Calculated properties

Formula	Symmetry	Case	Method	Remark	Near-Fermi-level density of states (DOS, window half-width ≈ 0.2 eV) [states/eV per atom]
Au2Ag2SnBi	I4mm	(100) surface, 6.2 Å film	DFT (LDA)	doubtful	0.250